Computed values

Q: What does optB88-vdW//rev-vdW-DF2 give for Ni(C2H5)Cl* → Ni(C2H4)Cl* + H* on Al/Ni-terminated NiAl(110) (remark: the same calculation in rev-vdW-DF2 missed its lab check; the barrier may be too low, as DFT didn't follow the whole path)?
A: The E_a from the adsorbed reactant is 0.53 eV.